Simulation summary

- BaIr2Ni (R-3m): HSE06 hybrid DFT lowest ω_opt(Γ) (< 0 if imaginary) 35.23 cm-1
- GaAsO3 (#160): DFT (PBEsol) lowest ω_opt(Γ) (< 0 if imaginary) 187.8 cm-1, orientationally averaged electronic relative permittivity ε_r,∞ 4.206, directionally averaged long-wavelength refractive index 2.051, birefringence (n_e − n_o) -0.063
- KPt2As2 (I4/mmm), on the lattice of KCo2As2: DFT (PBEsol) lowest ω_opt(Γ) (< 0 if imaginary) 47.54 cm-1
- Y4AsSbBi2 (#10): PET-MAD-S 1.6 (machine-learned potential) lowest ω_opt(Γ) (< 0 if imaginary) 52.54 cm-1
- MgCd4SSe4 (#160): r2SCAN meta-GGA lowest ω_opt(Γ) (< 0 if imaginary) 25.04 cm-1
- CsSrH2F (#123), P = 1 GPa: r²SCAN+D3(BJ)-ATM lowest ω_opt(Γ) (< 0 if imaginary) 54.58 cm-1, orientationally averaged electronic relative permittivity ε_r,∞ 2.807, directionally averaged long-wavelength refractive index 1.675, birefringence (n_e − n_o) -0.007
- PtAu3 (Pm-3m), on the lattice of PtPd3: HSE06 hybrid DFT lowest ω_opt(Γ) (< 0 if imaginary) 129.3 cm-1
- Lu4SnC2P (#187): r2SCAN meta-GGA lowest ω_opt(Γ) (< 0 if imaginary) 49.21 cm-1
- TaAu (#129), -1.2% [100] uniaxial strain: PET-OMAD-S (machine-learned potential) lowest ω_opt(Γ) (< 0 if imaginary) 53.37 cm-1
- Nb5Ag (#123), at the lattice parameters of Nb5Cu: DFT (PBEsol) lowest ω_opt(Γ) (< 0 if imaginary) 79.83 cm-1
- Ti2Te (P63/mmc): HISS lowest ω_opt(Γ) (< 0 if imaginary) 82.11 cm-1
- Hf3Mo2Pd (#123): PET-MAD-S 1.6 (machine-learned potential) lowest ω_opt(Γ) (< 0 if imaginary) 62.00 cm-1